DFT results

Compound & Case & Theory & Remark & Areal density of contacts from the film's N to the electrode's Mo [per nm²] & Shortest length of contacts from the film's N to the electrode's Mo [Å] & Mean length of contacts from the film's N to the electrode's Mo [Å] & Areal density of contacts from the film's O to the electrode's Mo [per nm²] & Shortest length of contacts from the film's O to the electrode's Mo [Å] & Mean length of contacts from the film's O to the electrode's Mo [Å] \\
\hline
orthorhombic (Pca2_1) HfO$_{2}$(001) ferroelectric capacitor with Mo(110) electrodes at zero bias & 8 cation planes thick, bcc Mo strained to fit the film, abrupt single-domain model, polarization counted from cubic fluorite, with 1/2 O removed and 1/2 N added for each outermost cation at its top interface, polarized away from the top interface, at the interface that the polarization points away from & r2SCAN+rVV10 & not checked against measurements & 11.5 & 2.02 & 2.12 & 8.9 & 2.06 & 2.17 \\